Relaxed structures from a DFT study of one NH3 molecule in borosilicate glass with four B to 15 Si (modelled as Si30B8O72)

They can include metastable forms, forms that only their symmetry keeps from distorting, and reference structures, such as a clean host or a free molecule. Many lattices were held, and may come from another functional. Learned potentials proposed many of the starting structures, and made any amorphous part.

A cell of the film with one added NH3 (8 B, 3 H, 1 N, 72 O and 30 Si atoms), relaxed in r2SCAN+rVV10:
114
Lattice="11.7856 0.0793 0.0335 0.0795 11.3864 0.1625 0.0335 0.163 11.7142" pbc="T T T"
Si 0.419 0.499 0.124
Si 5.601 4.167 0.242
O 6.019 0.447 0.553
O 9.106 2.939 0.592
O 7.644 7.221 0.824
Si 8.594 8.49 1.189
Si 6.133 10.285 1.205
O 7.676 9.824 1.31
O 0.704 0.709 1.696
O 5.751 3.775 1.823
B 9.332 2.967 2.007
O 1.457 5.814 2.141
H 7.171 2.51 2.281
H 8.131 1.166 2.418
O 10.452 2.2 2.405
O 11.767 7.723 2.382
O 1.156 3.217 2.509
O 9.318 4.317 2.522
O 5.363 10.154 2.622
Si 0.197 1.905 2.67
N 8.057 2.157 2.658
B 1.163 7.039 2.678
O 9.24 8.305 2.653
O 3.532 4.378 2.957
Si 1.929 4.538 3.019
Si 5.022 3.878 3.267
Si 10.497 7.629 3.382
B 10.005 4.772 3.589
O 1.998 7.609 3.584
H 8.036 2.235 3.677
O 10.201 6.108 3.764
O 4.999 2.423 3.995
Si 5.217 9.575 4.114
O 2.975 0.804 4.165
O 0.37 1.293 4.161
O 5.876 4.824 4.261
O 6.174 8.28 4.296
O 1.355 10.138 4.309
O 10.539 3.914 4.54
Si 1.506 0.27 4.641
O 1.575 4.883 4.563
O 3.739 9.154 4.573
Si 2.17 8.782 4.676
O 10.882 8.391 4.773
Si 3.909 1.811 5.034
O 5.697 10.709 5.179
O 8.472 8.928 5.369
Si 7.175 7.996 5.534
O 7.499 6.41 5.559
O 3.036 2.998 5.683
Si 6.575 5.081 5.704
Si 1.984 4.189 5.967
Si 9.939 8.773 6.028
O 7.606 3.895 6.087
Si 10.834 4.058 6.127
O 1.758 8.242 6.145
O 1.537 0.363 6.236
O 4.585 1.006 6.274
B 5.025 11.081 6.322
O 0.573 3.606 6.539
O 10.623 5.609 6.531
O 5.412 5.289 6.815
O 10.451 10.101 6.775
O 9.738 3.132 6.898
O 2.751 5.257 6.909
B 8.375 3.235 7.026
O 6.561 8.377 6.974
O 9.807 7.679 7.212
O 4.663 10.181 7.287
B 9.842 6.331 7.364
O 4.125 7.534 7.399
Si 4.093 5.901 7.543
B 1.503 8.446 7.476
Si 5.201 8.711 7.74
Si 1.303 11.294 7.886
O 1.41 9.689 8.022
O 8.777 0.173 8.059
O 7.754 2.6 8.059
O 11.502 0.421 8.195
Si 10.295 10.815 8.23
O 1.298 7.385 8.319
O 9.127 5.737 8.385
O 2.334 0.578 8.663
Si 8.124 1.324 8.994
O 4.144 5.586 9.126
O 5.512 8.766 9.318
O 10.363 9.782 9.47
O 6.749 0.859 9.7
Si 9.833 5.506 9.835
O 11.23 6.287 9.751
Si 0.8 7.043 9.835
Si 2.977 0.178 10.083
O 10.175 3.959 10.052
O 9.179 1.582 10.171
O 3.391 9.976 10.296
O 4.276 1.072 10.351
O 1.936 6.103 10.524
Si 3.553 6.01 10.579
Si 4.581 8.937 10.632
O 0.455 8.365 10.72
Si 5.758 1.391 10.864
Si 10.981 9.461 10.938
Si 9.996 2.684 11.02
O 8.921 6.105 11.004
O 4.033 7.485 11.035
O 5.919 2.976 11.12
O 1.914 0.531 11.213
O 11.452 2.049 11.33
O 4.149 4.918 11.627
O 6.727 5.44 11.582
B 7.783 6.29 11.72
O 11.472 10.793 11.702
O 9.782 8.818 11.8
O 5.44 9.511 11.847

A cell of the film with one added NH3 (8 B, 3 H, 1 N, 72 O and 30 Si atoms), relaxed in r2SCAN+rVV10:
114
Lattice="11.7856 0.0793 0.0335 0.0795 11.3864 0.1625 0.0335 0.163 11.7142" pbc="T T T"
Si 0.332 0.473 0.079
O 5.374 9.319 0.177
Si 5.617 4.133 0.26
O 6.021 0.418 0.539
O 9.222 3.147 0.553
O 7.644 7.169 0.844
Si 8.592 8.445 1.183
Si 6.147 10.272 1.209
O 7.681 9.778 1.272
O 0.594 0.733 1.65
B 9.697 3.313 1.814
O 5.772 3.755 1.833
O 1.494 5.81 2.168
O 10.395 2.3 2.407
O 11.786 7.707 2.386
O 1.096 3.229 2.511
O 9.498 4.496 2.47
O 9.247 8.288 2.648
O 5.404 10.166 2.644
Si 0.161 1.909 2.665
B 1.19 7.037 2.695
O 3.524 4.259 2.946
Si 1.944 4.515 3.032
Si 5.051 3.849 3.271
Si 10.525 7.689 3.397
O 2.013 7.629 3.597
B 10.087 4.872 3.664
O 10.247 6.191 3.905
O 0.294 1.258 4.133
O 5.033 2.418 4.066
Si 5.243 9.59 4.131
O 2.924 0.865 4.198
O 5.822 4.878 4.245
O 6.179 8.287 4.325
O 1.372 10.155 4.353
O 10.527 3.948 4.567
O 1.593 4.866 4.572
O 3.755 9.189 4.582
Si 1.47 0.296 4.671
O 10.907 8.526 4.742
Si 2.193 8.795 4.695
H 8.839 1.779 4.765
Si 3.902 1.832 5.074
H 7.289 1.414 5.226
O 5.72 10.723 5.209
O 8.477 8.935 5.372
N 8.241 1.568 5.57
O 7.497 6.41 5.565
Si 7.185 7.99 5.555
O 3.048 3.013 5.745
Si 6.583 5.058 5.682
H 8.574 0.693 5.986
O 7.608 3.881 5.969
Si 1.982 4.197 5.997
Si 9.955 8.82 6.015
Si 10.806 4.018 6.19
O 1.788 8.23 6.157
O 1.435 0.43 6.261
O 4.553 0.984 6.3
B 5.012 11.067 6.345
O 0.573 3.6 6.552
O 10.625 5.57 6.604
B 8.315 2.835 6.659
O 5.421 5.262 6.809
O 10.414 10.165 6.781
O 9.742 3.034 6.864
O 2.745 5.277 6.928
O 6.594 8.394 7
O 9.891 7.703 7.167
O 4.657 10.157 7.297
B 9.851 6.359 7.373
O 4.161 7.516 7.413
Si 4.118 5.881 7.547
B 1.53 8.449 7.486
Si 5.223 8.697 7.763
O 7.66 2.431 7.864
Si 1.282 11.308 7.911
O 1.41 9.703 7.998
O 11.488 0.389 8.293
Si 10.296 10.768 8.296
O 8.849 11.479 8.347
O 9.101 5.867 8.415
O 1.346 7.404 8.351
O 2.341 0.579 8.663
Si 8.011 1.316 8.953
O 4.164 5.561 9.131
O 5.524 8.773 9.342
O 10.402 9.663 9.463
O 6.645 0.819 9.663
Si 9.842 5.548 9.818
O 11.242 6.327 9.765
Si 0.837 7.039 9.858
O 10.22 3.991 9.95
Si 2.949 0.168 10.098
O 8.971 1.719 10.187
O 3.392 9.974 10.301
O 4.206 1.093 10.434
O 1.949 6.062 10.53
Si 3.571 5.982 10.582
Si 4.577 8.929 10.648
O 0.509 8.351 10.773
Si 5.723 1.374 10.873
Si 9.962 2.736 10.912
O 8.953 6.058 11.045
O 4.022 7.472 11.023
Si 10.987 9.39 10.954
O 5.921 2.954 11.115
O 1.827 0.479 11.188
O 11.361 2.003 11.245
O 4.168 4.904 11.64
O 6.748 5.396 11.573
B 7.796 6.246 11.732
O 11.386 10.761 11.706
O 9.791 8.727 11.797

A cell of the film with one added NH3 (8 B, 3 H, 1 N, 72 O and 30 Si atoms), relaxed in r2SCAN+rVV10:
114
Lattice="11.7856 0.0793 0.0335 0.0795 11.3864 0.1625 0.0335 0.163 11.7142" pbc="T T T"
Si 0.259 0.478 0.098
O 5.301 9.328 0.163
Si 5.527 4.155 0.258
O 5.958 0.407 0.55
H 1.645 8.215 0.525
O 9.185 3.206 0.602
O 7.534 7.152 0.859
Si 8.485 8.418 1.246
Si 6.045 10.266 1.239
H 3.078 7.873 1.302
N 2.12 8.203 1.438
O 7.557 9.739 1.386
O 0.626 0.779 1.639
B 9.708 3.384 1.848
O 5.689 3.818 1.831
H 2.15 9.17 1.771
O 1.452 5.893 2.114
O 11.703 7.82 2.323
O 10.482 2.404 2.376
O 1.196 3.275 2.466
O 9.488 4.555 2.512
B 1.266 7.278 2.484
Si 0.231 1.985 2.648
O 5.2 10.144 2.619
O 9.163 8.202 2.684
O 3.517 4.488 3.029
Si 1.905 4.648 3.011
Si 4.996 3.911 3.284
Si 10.526 7.711 3.398
B 10.083 4.914 3.708
O 1.761 7.55 3.8
O 4.914 2.464 4.017
O 10.311 6.214 3.958
O 0.336 1.329 4.118
Si 5.116 9.58 4.126
O 2.915 0.822 4.239
O 5.88 4.842 4.269
O 6.12 8.316 4.275
O 1.327 10.166 4.297
O 10.453 3.967 4.625
O 1.47 4.848 4.559
O 3.656 9.105 4.586
Si 1.437 0.29 4.663
O 10.834 8.586 4.747
Si 2.07 8.779 4.749
Si 3.858 1.852 5.075
O 5.585 10.724 5.179
O 8.403 9.002 5.368
Si 7.126 8.044 5.512
O 7.465 6.463 5.553
O 2.975 3.016 5.749
Si 6.542 5.131 5.715
Si 1.915 4.21 5.969
Si 9.878 8.879 6.013
O 7.573 3.976 6.159
Si 10.779 4.081 6.217
O 1.357 0.358 6.257
O 4.543 1.04 6.307
O 1.694 8.387 6.267
B 4.951 11.109 6.336
O 0.523 3.614 6.588
O 10.612 5.626 6.649
O 5.353 5.352 6.801
O 10.348 10.192 6.821
O 2.677 5.322 6.869
O 6.491 8.412 6.946
O 9.677 3.155 6.976
B 8.309 3.269 7.074
O 9.786 7.745 7.163
O 4.591 10.21 7.306
B 9.795 6.41 7.381
O 4.061 7.569 7.45
Si 4.021 5.933 7.526
B 1.41 8.533 7.584
Si 5.151 8.743 7.738
Si 1.184 11.351 7.935
O 7.659 2.626 8.088
O 8.69 0.208 8.187
O 1.261 9.753 8.166
O 11.396 0.485 8.29
Si 10.204 10.856 8.297
O 9.033 5.879 8.407
O 1.229 7.439 8.392
O 2.276 0.627 8.652
Si 7.951 1.357 9.049
O 4.037 5.561 9.103
O 5.517 8.805 9.31
O 10.289 9.782 9.506
O 6.544 0.86 9.663
Si 9.746 5.538 9.825
O 11.168 6.28 9.798
O 10.068 3.965 9.944
Si 0.72 7.057 9.884
Si 2.951 11.54 10.236
O 8.878 1.678 10.33
O 3.346 9.961 10.251
O 4.109 1.074 10.482
Si 3.494 6.001 10.562
O 1.875 6.15 10.58
Si 4.559 8.945 10.599
O 0.349 8.369 10.8
Si 5.628 1.376 10.901
Si 9.887 2.742 10.973
O 8.866 6.085 11.041
O 4.011 7.482 10.984
Si 10.834 9.444 10.994
O 1.713 0.366 11.147
O 5.812 2.955 11.14
O 11.305 2.016 11.251
O 6.663 5.397 11.523
O 4.08 4.927 11.625
B 7.702 6.252 11.725
O 9.629 8.768 11.806
O 11.274 10.77 11.807

A cell of the film with one added NH3 (8 B, 3 H, 1 N, 72 O and 30 Si atoms), relaxed in r2SCAN+rVV10:
114
Lattice="11.7856 0.0793 0.0335 0.0795 11.3864 0.1625 0.0335 0.163 11.7142" pbc="T T T"
Si 0.37 0.393 0.051
Si 5.634 4.059 0.173
O 6.189 0.324 0.466
O 9.309 3.159 0.556
O 7.521 7.094 0.607
Si 8.537 8.237 1.149
Si 6.2 10.195 1.19
O 7.697 9.614 1.365
O 0.693 0.702 1.604
B 9.852 3.388 1.79
O 5.848 3.765 1.754
H 10.53 10.156 1.913
O 1.512 5.808 2.104
O 0.126 7.749 2.236
O 10.578 2.376 2.35
O 1.32 3.188 2.443
O 9.703 4.596 2.391
Si 0.32 1.922 2.608
B 1.223 7.044 2.632
O 9.134 7.788 2.568
O 5.385 10.149 2.589
O 3.653 4.407 2.896
N 10.534 9.899 2.903
Si 2.054 4.546 2.964
Si 5.138 3.854 3.199
Si 10.61 7.885 3.284
H 9.721 10.33 3.346
H 11.38 10.306 3.31
B 10.325 5.001 3.572
O 2.042 7.564 3.596
O 10.658 6.269 3.785
O 5.035 2.415 3.953
O 0.419 1.246 4.071
Si 5.269 9.568 4.082
O 3.025 0.787 4.196
O 5.981 4.802 4.201
O 6.237 8.279 4.248
O 1.418 10.121 4.311
O 10.636 4.025 4.506
O 1.679 4.836 4.507
O 3.795 9.138 4.55
Si 1.557 0.262 4.647
Si 2.235 8.744 4.667
O 10.983 8.414 4.833
Si 3.987 1.811 5.027
O 5.753 10.693 5.151
O 8.55 8.937 5.3
O 7.585 6.412 5.495
Si 7.254 7.994 5.472
Si 6.662 5.079 5.644
O 3.106 2.975 5.702
Si 2.064 4.185 5.931
Si 9.991 8.771 6.035
O 7.685 3.91 6.064
Si 10.907 4.099 6.103
O 1.847 8.219 6.142
O 1.471 0.38 6.233
O 4.667 0.996 6.258
B 5.104 11.069 6.304
O 0.644 3.63 6.51
O 10.696 5.636 6.557
O 5.488 5.3 6.747
O 9.817 3.139 6.842
O 2.825 5.279 6.844
O 10.46 10.106 6.81
O 6.647 8.372 6.919
B 8.453 3.235 6.979
O 9.791 7.685 7.216
B 9.863 6.338 7.35
O 4.756 10.171 7.277
O 4.214 7.526 7.397
Si 4.174 5.891 7.494
B 1.554 8.417 7.461
Si 5.301 8.698 7.716
Si 1.322 11.266 7.886
O 7.828 2.601 8.016
O 1.414 9.661 7.991
O 8.832 0.183 8.126
O 11.541 0.374 8.282
O 1.354 7.358 8.304
Si 10.32 10.787 8.277
O 9.138 5.724 8.351
O 2.416 0.507 8.622
Si 8.076 1.327 8.978
O 4.195 5.518 9.066
O 5.628 8.74 9.295
O 6.654 0.818 9.549
O 10.348 9.726 9.497
O 11.291 6.212 9.704
Si 9.889 5.439 9.762
Si 0.848 6.992 9.81
O 10.237 3.874 9.897
O 3.428 9.835 10.218
Si 3.067 11.415 10.214
O 8.962 1.633 10.293
O 4.246 0.912 10.475
Si 3.616 5.935 10.526
O 1.997 6.068 10.493
Si 4.662 8.854 10.592
O 0.457 8.301 10.703
Si 5.766 1.269 10.832
Si 9.998 2.672 10.935
O 8.997 5.987 10.971
O 4.148 7.389 10.981
Si 10.949 9.343 10.952
O 1.821 0.301 11.105
O 5.888 2.848 11.078
O 11.401 1.92 11.213
O 6.784 5.248 11.352
O 4.181 4.828 11.572
B 7.779 6.147 11.557
O 9.772 8.667 11.812
O 5.452 9.452 11.838
O 11.371 10.682 11.782

A cell of the film with one added NH3 (8 B, 3 H, 1 N, 72 O and 30 Si atoms), relaxed in r2SCAN+rVV10:
114
Lattice="11.4489 -0.1005 -0.371 -0.1003 11.3766 -0.0489 -0.3715 -0.049 11.5936" pbc="T T T"
O 6.818 5.466 -0.112
O 10.4 7.168 0.124
Si 2.599 10.559 0.094
Si 4.921 8.855 0.329
O 6.938 1.989 0.384
O 0.914 5.396 0.395
O 4.085 7.511 0.694
Si 10.201 8.684 0.698
O 11.269 3.326 0.804
O 4.01 10.12 0.78
B 0.974 4.141 0.928
O 6.394 8.798 0.956
O 2.159 3.547 1.208
O 8.992 4.631 1.261
Si 7.469 5.167 1.334
O 1.654 11.128 1.28
O 4.562 2.636 1.556
Si 6.181 2.504 1.703
O 8.929 8.658 1.69
Si 10.171 3.766 1.917
O 4.11 5.223 1.873
Si 7.45 8.188 2.032
O 0.043 9.172 1.982
Si 3.5 3.737 2.076
O 6.683 3.993 2.103
O 7.401 6.568 2.115
Si 3.788 6.778 2.093
O 11.038 0.22 2.329
Si 0.652 10.59 2.446
O 2.253 6.985 2.561
O 9.72 2.44 2.722
O 6.47 1.475 2.92
O 10.944 4.763 2.927
O 4.731 7.419 3.235
Si 10.547 1.25 3.466
O 7.001 8.75 3.475
O 3.14 3.581 3.653
B 10.67 5.816 3.738
O -0.046 7.056 3.938
O 1.364 10.367 3.889
Si 1.574 7.003 4.027
Si 5.533 8.505 4.112
O 4.754 9.917 4.133
Si 6.039 1.573 4.472
O 9.573 0.56 4.552
O 0.385 1.909 4.661
O 4.653 0.805 4.807
O 5.877 3.129 4.845
O 1.968 5.665 4.83
O 9.782 5.72 4.777
O 1.998 8.312 4.866
B 1.232 9.451 4.906
B 4.309 10.86 5.004
Si 2.838 4.333 5.06
O 7.173 0.964 5.433
O 5.737 7.91 5.576
Si 8.721 1.098 5.819
O 4.178 4.79 5.837
O 0.357 9.656 5.941
O 2.07 3.317 6.037
Si 1.177 1.987 6.073
O 9.162 2.62 6.227
Si 5.533 3.979 6.166
O 3.68 10.484 6.165
O 2.126 0.732 6.332
Si 10.27 5.82 6.326
O 6.702 5.051 6.425
O 11.062 4.459 6.698
Si 11.108 8.702 6.774
O -0.225 7.205 6.892
O 9.544 9.083 6.884
B 2.832 11.24 6.93
O 6.948 9.777 7.043
O 8.983 0.203 7.13
Si 6.083 8.409 7.056
Si 10.422 3.053 7.177
O 0.142 2.048 7.334
O 9.034 5.817 7.34
O 5.349 2.98 7.429
Si 7.464 5.809 7.618
Si 8.459 10.091 7.575
O 7.033 7.338 7.785
O 4.682 8.422 7.835
O 2.751 11.034 8.288
O 0.431 9.147 8.538
O 9.969 3.041 8.725
Si 5.244 2.488 8.969
O 7.124 5.061 9.006
H 10.365 0.897 9.135
O 3.947 1.565 9.158
O 2.57 7.644 9.171
Si 4.175 7.789 9.216
O 8.523 10.037 9.156
B 3.146 0.493 9.381
O 6.59 1.68 9.38
O 4.854 6.355 9.541
Si 1.178 8.271 9.696
H -0.307 10.981 9.664
N 10.579 0.143 9.794
B 9.437 3.693 9.831
O 5.054 3.776 9.942
Si 5.851 5.18 10.016
O 9.861 4.959 10.142
O 0.184 7.051 10.063
O 4.644 8.871 10.321
B 9.121 10.704 10.271
O 2.611 0.278 10.626
H 11.045 0.564 10.602
O 8.534 3.004 10.586
Si 7.552 1.692 10.704
Si 10.844 6.07 10.795
O 8.381 0.349 10.905
O 1.47 9.26 10.954
O 9.669 9.761 11.191

A cell of the film with one added NH3 (8 B, 3 H, 1 N, 72 O and 30 Si atoms), relaxed in r2SCAN+rVV10:
114
Lattice="11.4489 -0.1005 -0.371 -0.1003 11.3766 -0.0489 -0.3715 -0.049 11.5936" pbc="T T T"
O 6.864 5.496 -0.124
O 10.422 7.183 0.1
Si 2.593 10.548 0.083
O 0.919 5.348 0.298
Si 4.933 8.834 0.322
O 6.889 1.942 0.39
O 11.189 3.263 0.618
B 1.01 3.936 0.598
O 4.106 7.486 0.684
Si 10.193 8.67 0.695
O 4.015 10.103 0.747
O 6.407 8.795 0.959
O 9.013 4.623 1.266
Si 7.5 5.16 1.326
O 1.69 11.145 1.286
O 2.041 3.588 1.504
O 4.516 2.664 1.559
Si 6.133 2.512 1.699
O 8.932 8.641 1.693
Si 10.254 3.757 1.827
O 4.089 5.225 1.936
O 0.039 9.23 1.911
Si 7.451 8.169 2.043
O 6.675 3.992 2.06
O 7.406 6.554 2.127
Si 3.785 6.785 2.099
Si 3.458 3.746 2.175
O 11.07 0.241 2.366
Si 0.672 10.617 2.439
O 2.261 7.056 2.563
O 9.8 2.481 2.727
O 11.043 4.77 2.812
O 6.429 1.497 2.927
O 4.743 7.446 3.218
Si 10.591 1.291 3.491
O 7.017 8.749 3.482
B 10.736 5.76 3.681
O 3.266 3.545 3.777
O -0.037 7.047 3.924
O 1.392 10.332 3.865
Si 1.582 7.009 4.027
Si 5.541 8.518 4.108
O 4.785 9.942 4.131
Si 6.027 1.602 4.485
O 9.586 0.62 4.564
O 0.429 1.903 4.716
O 9.875 5.588 4.738
O 4.655 0.82 4.842
O 1.993 5.661 4.807
O 5.87 3.157 4.865
O 1.984 8.301 4.909
B 1.22 9.443 4.899
B 4.319 10.868 5.008
Si 2.86 4.343 5.121
O 7.178 1.001 5.433
O 5.732 7.907 5.569
Si 8.723 1.126 5.832
O 4.174 4.83 5.927
O 0.305 9.671 5.895
Si 1.202 1.999 6.134
O 2.073 3.348 6.109
Si 5.534 4.005 6.185
O 3.677 10.467 6.153
O 9.163 2.634 6.295
Si 10.298 5.792 6.295
O 2.16 0.753 6.418
O 6.708 5.073 6.412
O 11.077 4.458 6.781
O -0.238 7.208 6.833
Si 11.116 8.701 6.754
O 9.552 9.078 6.946
Si 6.071 8.405 7.048
O 6.937 9.777 7.025
B 2.878 11.234 6.958
O 8.966 0.2 7.126
Si 10.428 3.045 7.24
O 9.035 5.842 7.276
O 0.16 2.056 7.391
O 5.361 2.995 7.445
Si 7.479 5.828 7.598
Si 8.444 10.098 7.554
O 7.037 7.353 7.787
O 4.671 8.412 7.828
O 2.876 11.014 8.318
O 0.51 9.127 8.468
O 10.002 3.049 8.8
Si 5.199 2.507 8.974
O 7.143 5.068 8.98
O 3.829 1.683 9.171
O 2.583 7.614 9.21
Si 4.183 7.776 9.216
O 8.431 10.049 9.154
B 3.147 0.52 9.392
O 6.488 1.609 9.393
O 4.872 6.343 9.525
Si 1.177 8.269 9.675
B 9.381 3.723 9.851
O 5.083 3.789 9.966
Si 5.89 5.193 10.012
O 0.143 7.076 10.02
H 0.346 3.016 10.105
O 9.781 4.998 10.143
O 4.689 8.85 10.315
H 1.887 3.572 10.377
B 8.735 10.535 10.387
O 8.411 3.04 10.538
O 2.608 0.302 10.636
Si 7.479 1.714 10.687
N 1.089 3.096 10.806
Si 10.858 6.055 10.774
O 8.377 0.381 10.858
O 1.464 9.262 10.937
H 1.405 2.151 11.045
O 9.53 9.768 11.187

A cell of the film with one added NH3 (8 B, 3 H, 1 N, 72 O and 30 Si atoms), relaxed in r2SCAN+rVV10:
114
Lattice="11.4489 -0.1005 -0.371 -0.1003 11.3766 -0.0489 -0.3715 -0.049 11.5936" pbc="T T T"
O 6.619 5.474 -0.03
O 10.328 7.079 0.123
Si 2.724 10.662 0.076
Si 5.036 8.893 0.228
O 1.054 5.509 0.321
O 7.133 2.135 0.405
O 4.229 10.245 0.58
O 4.156 7.621 0.728
Si 10.158 8.604 0.66
O 6.52 8.828 0.852
B 1.087 4.399 1.103
O 8.937 4.683 1.08
O 2.242 3.668 1.18
Si 7.425 5.217 1.345
O 4.665 2.76 1.37
O 1.891 11.039 1.424
Si 6.255 2.567 1.685
O 0.069 9.18 1.745
O 0.002 3.965 1.781
O 8.983 8.655 1.763
O 4.159 5.315 1.904
Si 3.613 3.797 2.024
Si 9.973 3.887 2.033
Si 7.461 8.237 2.033
O 11.099 0.204 2.14
O 7.398 6.616 2.137
Si 3.81 6.872 2.103
O 6.749 4.028 2.206
O 9.636 2.344 2.388
Si 0.692 10.534 2.375
O 2.248 7.051 2.497
O 6.386 1.48 2.869
Si 10.521 1.253 3.215
O 4.692 7.489 3.299
O 6.94 8.862 3.422
O 9.909 4.657 3.453
O 3.351 3.503 3.601
O -0.085 6.605 3.589
B 10.335 5.869 3.866
Si 1.485 6.85 3.909
O 1.146 10.211 3.894
Si 5.564 8.498 4.197
O 9.591 0.543 4.327
Si 6.035 1.502 4.447
O 0.294 2.053 4.413
O 4.733 9.833 4.494
O 2.098 5.573 4.669
O 4.637 0.788 4.823
O 6.024 3.038 4.935
O 1.654 8.123 4.875
B 0.981 9.318 4.913
Si 2.952 4.25 4.991
O 9.741 6.396 4.982
B 4.294 10.891 5.229
O 7.185 0.742 5.274
Si 8.731 0.967 5.63
O 5.963 7.742 5.554
Si 1.082 1.995 5.83
O 2.078 3.261 5.909
O 4.243 4.649 5.88
O 1.938 0.658 5.993
O 0.161 9.578 5.978
O 9.052 2.507 6.087
Si 5.609 3.858 6.253
O 10.886 4.465 6.405
O 3.653 10.69 6.418
Si 10.251 5.954 6.456
O 6.747 4.946 6.595
O 9.067 0.028 6.886
B 2.74 0.104 6.972
Si 10.312 3.05 6.965
O 0.079 2.103 7.111
Si 6.122 8.281 7.058
O 6.955 9.67 7.056
O -0.106 7.167 7.229
O 9.557 8.93 7.204
Si -0.309 8.784 7.32
O 5.387 2.833 7.493
O 9.067 5.814 7.524
Si 8.451 10.063 7.56
O 4.654 8.258 7.72
Si 7.494 5.742 7.777
O 7.015 7.261 7.923
O 2.48 0.261 8.278
O 9.937 3.11 8.53
H 2.437 3.048 8.608
O 0.588 9.267 8.572
Si 5.428 2.336 9.046
O 8.35 10.341 9.127
O 7.17 5.007 9.18
O 2.587 7.613 9.206
Si 4.191 7.68 9.152
B 2.961 0.959 9.429
O 4.368 1.205 9.371
O 6.918 1.79 9.405
H 1.182 2.289 9.353
N 2.188 2.458 9.407
O 4.781 6.194 9.457
Si 1.258 8.364 9.744
B 9.627 3.661 9.754
O 5.076 3.652 9.965
O 10.073 4.915 10.073
Si 5.796 5.096 10.06
O 0.17 7.227 10.122
O 4.802 8.719 10.226
H 2.397 2.968 10.271
B 8.715 10.532 10.416
O 2.492 0.441 10.684
O 8.951 2.881 10.657
Si 7.782 1.752 10.779
Si 10.907 6.112 10.773
O 1.637 9.304 10.996
O 9.425 9.554 11.044
O 8.472 0.32 11.097

A cell of the film with one added NH3 (8 B, 3 H, 1 N, 72 O and 30 Si atoms), relaxed in r2SCAN+rVV10:
114
Lattice="11.4489 -0.1005 -0.371 -0.1003 11.3766 -0.0489 -0.3715 -0.049 11.5936" pbc="T T T"
O 7.016 5.26 -0.222
O 9.472 9.758 -0.082
O 10.331 7.195 0.023
Si 2.658 10.538 0.103
O 6.918 1.917 0.264
O 0.82 5.392 0.501
Si 5.077 8.925 0.522
O 4.346 7.489 0.71
O 11.301 3.233 0.831
Si 10.06 8.575 0.842
B 0.96 4.095 0.907
O 4.032 10.112 0.873
O 2.19 3.538 1.039
O 1.676 11.136 1.245
Si 7.517 5.052 1.295
O 6.486 8.932 1.294
O 4.575 2.578 1.443
O 9.088 4.657 1.354
Si 6.183 2.387 1.616
O 4.143 5.165 1.832
Si 3.51 3.683 1.947
Si 10.211 3.673 1.948
O 0.004 9.185 1.859
O 6.758 3.84 2.031
O 7.234 6.432 2.041
O 8.969 8.339 2.008
Si 3.944 6.746 2.081
O 10.996 0.182 2.234
Si 7.409 8.019 2.294
O 2.362 7.06 2.353
Si 0.638 10.588 2.356
O 9.663 2.347 2.688
O 6.437 1.295 2.789
O 11.022 4.545 3.047
O 4.83 7.289 3.287
Si 10.515 1.161 3.416
O 3.092 3.458 3.508
B 10.708 5.744 3.607
O -0.014 6.935 3.6
Si 1.591 6.991 3.757
O 6.972 8.356 3.8
O 1.314 10.365 3.815
O 4.481 9.712 3.977
Si 6.021 1.361 4.352
Si 5.428 8.439 4.423
O 9.565 0.427 4.492
O 0.356 1.812 4.601
O 2.136 5.707 4.588
O 9.783 5.846 4.608
O 4.635 0.616 4.701
O 5.859 2.931 4.693
O 1.9 8.256 4.704
B 1.23 9.444 4.822
Si 2.824 4.272 4.877
B 4.156 10.694 4.86
H 3.693 6.836 5.233
O 7.156 0.791 5.34
Si 8.695 0.974 5.743
O 4.197 4.629 5.67
N 4.377 7.443 5.674
O 6.074 9.27 5.802
O 1.92 3.42 5.879
O 0.462 9.665 5.933
Si 1.127 2.026 6.01
Si 5.545 3.794 6.003
O 3.427 10.385 6.003
O 9.085 2.525 6.097
Si 10.251 5.864 6.163
O 6.736 4.848 6.263
H 4.939 6.838 6.274
H 3.886 8.108 6.279
O 2.191 0.892 6.351
O 10.908 4.441 6.53
O -0.131 7.157 6.752
B 2.799 11.265 6.858
O 9.787 9.066 7.033
O 9.011 0.154 7.084
Si 10.308 3.032 7.059
O 8.991 6.007 7.131
Si -0.129 8.735 7.137
O 0.084 2.086 7.255
O 5.319 2.832 7.279
O 6.758 7.229 7.259
Si 6.307 8.778 7.288
Si 7.431 5.798 7.367
Si 8.921 10.154 7.853
O 4.881 8.698 8.059
O 7.402 9.646 8.086
O 2.856 11.065 8.214
O 0.757 8.971 8.458
O 9.801 3.116 8.58
O 7.224 5.151 8.832
Si 5.261 2.495 8.86
O 3.986 1.595 9.195
O 6.642 1.737 9.263
O 9.578 10.356 9.309
B 3.217 0.482 9.35
O 2.829 7.665 9.364
Si 4.418 7.938 9.404
O 5.124 6.5 9.59
B 9.416 3.735 9.742
O 5.109 3.871 9.707
Si 1.355 8.212 9.756
Si 6.006 5.2 9.911
O 9.914 4.972 10.068
O 0.33 7.007 10.113
O 4.939 8.977 10.523
B 8.989 10.619 10.519
O 2.73 0.189 10.592
Si 7.564 1.753 10.603
O 8.549 3.054 10.568
O 8.403 0.4 10.765
Si 10.858 6.075 10.79
O 1.529 9.221 11.008
